First-principles data

DFT (r2SCAN) gives the (001) surface plane of CsZnBr3 in C2/m, #12 (t_film = 17.4 Å) a surface energy per unit area of 0.07 J m-2.
DFT (r2SCAN) predicts that the (100) surface plane of lanthanum vanadate (LaVO4) in P4/nbm, #125 (t_film = 8.6 Å) has a surface energy per unit area of 0.53 J m-2.
DFT (PBEsol) gives the (11-20) surface of Mg2InN in R-3m (4.8 Å film) a surface energy per unit area of 1.29 J m-2.
LAK gives the (001) surface plane of IrSiTe in P21/c, #14 (t_film = 14.5 Å) (remark: doubtful: it includes the strain energy of another functional's geometry) a surface energy per unit area of 0.97 J m-2.